Computed values

CCSD(T)//PBE0-D3(BJ) run on the gas-phase reaction Ru(cod)(CO)3 → Ru(cod)(CO)2 + CO, cod: 1,5-cyclooctadiene finished: bond-breaking enthalpy at 298 K = 132.3 kJ mol⁻¹
one-shot HSE06 on r²SCAN+rVV10 orbitals and geometries run on a free-standing (100) film of 10 cation layers cut from tetragonal (P42/nmc) ZrO2, indexed on a 3.6 × 3.6 × 5.2 Å cell, bare (remark: not checked against measurements; it may have no barrier to the lower form; only metastable) finished: surface formation energy (mean of both faces) = 1.52 J m-2, energy measured from that of the bulk P21/c monoclinic structure = 451.9 meV per cation
LAK on r²SCAN geometries run on InGaZnO4 (amorphous, quench rate = 270 K/ps), In atom (bonded to 6 O; 3.04 Å from the defect) at interstitial H (charge -1; as H on metal; nearest metals Ga at 1.6 Å, Zn at 3.0 Å, In at 3.0 Å, Zn at 3.1 Å and Ga at 3.2 Å) (remark: such values missed their lab check, which had only other elements; a learned potential made the glass; usually not the lowest form at this charge; includes a lasting rearrangement of the glass) finished: nuclear quadrupole interaction constant C_Q(¹¹⁵In) = 156 MHz
a collision-limit estimate on PBE0-D3(BJ) run on gas-phase reaction V(SH)4 → V(SH)3 + SH (remark: not checked against measurements) finished: upper limit of log10 k∞ (k∞ in s⁻¹) at 200 °C = -9.0, upper limit of log10 k∞ (k∞ in s⁻¹) at 300 °C = -4.2, upper limit of log10 k∞ (k∞ in s⁻¹) at 400 °C = -0.9
transition-state theory on r²SCAN+rVV10 run on β-Si3N4(0001) with 6.0 OH/nm² and 6.0 NH/nm², reaction O-H* + SiMe3(NMe2) → O-SiMe3* + HNMe2 (SiMe3(NMe2) = (dimethylamino)trimethylsilane), at a gas pressure of 10 Pa, in a 1.50 nm² simulation cell (remark: this method missed its lab check on sticking probabilities; a higher saddle may lie on the way; the saddle covers only part of the step; the slab has a lower form) finished: log10 of net reaction events per site per second at 150 °C, disregarding competing reactions = -0.4, log10 of net reaction events per site per second at 250 °C, disregarding competing reactions = -0.9, log10 of net reaction events per site per second at 350 °C, disregarding competing reactions = -1.2, log10 of net reaction events per site per second at 450 °C, disregarding competing reactions = -1.4
LAK on r²SCAN geometries run on a-In–Ga–Zn–O with cation ratio In:Ga:Zn = 1:3:2, O atom (bonded to 1 In and 2 Ga; 2.67 Å from the defect) at an O vacancy holding one H (charge +1; as H on metal; the missing O was bonded to 1 In and 3 Ga; nearest metals Ga at 1.6 Å, Ga at 2.3 Å, In at 2.4 Å, Ga at 2.5 Å and Ga at 3.1 Å) (remark: such values missed their lab check; a learned potential made the glass) finished: ¹⁷O quadrupolar coupling constant C_Q = 4.77 MHz
transition-state theory on HSE06-D3(BJ)//r²SCAN+rVV10 run on NH2/OH/NH-terminated amorphous Si2N2O (1.7, 3.4 and 3.4 groups/nm², respectively), reaction PH2(tBu) → C4H10P* + H* (by P-H scission, with the H going to the surface's N or O, opening one of the surface's Si-N bonds; PH2(tBu) = (tert-butyl)phosphine), at a gas pressure of 10 Pa, in a 1.18 nm² simulation cell (remark: r2SCAN+rVV10 missed its lab check on sticking probabilities; its edge-sharing tetrahedra may be unusually reactive; one patch of a glass that a learned potential made; the product can fall back, so it assumes a further step that takes 1 s; the slab has a lower form) finished: log10 of net reaction events per site per second at 150 °C, disregarding competing reactions = -14.5, log10 of net reaction events per site per second at 250 °C, disregarding competing reactions = -11.8, log10 of net reaction events per site per second at 350 °C, disregarding competing reactions = -10.2, log10 of net reaction events per site per second at 450 °C, disregarding competing reactions = -10.2
r²SCAN-D4//PBE0-D3(BJ) run on the gas-phase reaction AlF → Al + F (remark: not checked against measurements) finished: bond-breaking enthalpy at 298 K = 662.4 kJ mol⁻¹
rev-vdW-DF2 run on the reaction CH2CHCCH* → CH2CHCC* + H* on Al/Co-terminated CoAl(110) finished: carbon-hydrogen distance in the activated complex (bond being broken) = 1.59 Å, imaginary frequency of the transition state (magnitude, rigid slab) = 817 cm-1, Bader charge on the adsorbate in the transition state (net) = -1.34 e, ZPVE correction to the forward barrier height = -0.17 eV
r²SCAN on r²SCAN+rVV10 geometries run on α-cristobalite SiO2(101) surface with 4.9 single silanol groups per nm², O atom (in C8H14HfNO; bonded to C and Hf; accepting an H bond from O) of the adsorbed product of the step O-Hf(C5H5)(NMe2)2* + MeOH → O-Hf(C5H5)(NMe2)(OMe)* + HNMe2 (earlier: HfCp(NMe2)3 binds at O-H and loses NMe2 as HNMe2), areal coverage of 0.61 per square nanometer (remark: the product may have lower forms) finished: net Bader charge of the oxygen atom in the ground state = -1.21 e, atoms-in-molecules (AIM) charge on O with the core vacancy present and its charge counted = -0.70 e, number of electrons gained by the adsorbate on core-hole formation from Bader analysis, which overestimates the charge transfer = 0.12
ωB97M-V//ωB97X-D3(BJ) run on gas-phase dissociative ionization e⁻ + Se(SiMe3) → Se⁺ + SiMe3 + 2 e⁻ (remark: not checked against measurements) finished: thermodynamic threshold (T = 0 K) = 13.22 eV
HISS run on a Si dangling bond (backed by one Ge, one O and one Si) near the interface of HfO2/SiO2 on Si0.75Ge0.25(001) strained to Si, 0.6 Å into the Si0.75Ge0.25 from interface 1, the upper (001) face of Si0.75Ge0.25 against SiO2, total charge 0, reaction: Si• + H2S → Si-SH + H (remark: one path at one site in one model; the released atom ends up bonded, not free; an end point may not be fully relaxed; more than one step, with one saddle converged; not checked against measurements) finished: Ea,fwd = 0.48 eV
r²SCAN+rVV10 run on substrate-free Hf0.5Zr0.5O2 film with a thickness of 6 cation layers, cut parallel to the (100) plane of the polar Pca21 crystal, polar axis c, Hf and Zr in alternate planes, 1×2 cell, bare, doped with 1 La for Hf and 1 interstitial H per 51 Å² cell, dopants in the second cation layer at the face with the lower vacuum level before doping (remark: this method missed its lab check; includes a move of the H to the surface) finished: E_seg vs. slab center (negative favors segregation) = -0.958 eV per La
r²SCAN+rVV10 run on pristine NiAl (110) facet, Al atom (bonded to 3 C, and to 2 Ni and Al of the surface) of intact adsorbed AlMe3, areal coverage of 1.08 per square nanometer finished: shortest Al-C bond distance = 1.98 Å, longest Al–C bond length = 2.19 Å, shortest Al–Ni_surf bond distance = 2.61 Å, d_max(Al–Ni_surf) = 2.82 Å, adsorbate–surface Al–Al bond length = 2.70 Å, vertical offset Δz from the highest non-H atom of the pre-adsorption surface = 2.2 Å
HSE06 ΔSCF on r²SCAN geometries run on amorphous oxide of In and Ga in the atomic ratio 1:1, O atom (neighbours Ga at 1.84 Å (which has 4 O), Ga at 1.89 Å (4 O), In at 2.23 Å (5 O); 2.31 Å from the defect) at interstitial H (charge -1; as H on metal; nearest metals Ga at 1.6 Å, In at 1.8 Å, Ga at 3.3 Å, In at 3.3 Å and In at 3.5 Å) (remark: not checked against measurements; a learned potential made the glass; usually not the lowest form at this charge; includes a lasting rearrangement of the glass; without the cell's charged background, about 0.2 eV higher per unit of positive charge) finished: O 1s chemical shift in binding energy, referenced to the average of all O sites in the defect-free film = -0.23 eV
ωB97M-V/SMD//B3LYP-D4 with no outer waters run on aqueous [WO2(C2H4NO2)(C2H5NO2)(OH)], distorted octahedral, singlet, ligand bound by 1 amine N and 2 carboxyl O, protonated at amine N; ligand, in any protonation state: glycinate finished: energy of the highest occupied molecular orbital = -10.295 eV, LUMO energy (may be a diffuse state) = 0.557 eV, gas-to-solution transfer energy (continuum solvent model) = -358.4 kJ mol⁻¹, electric dipole moment (μ) = 29.92 D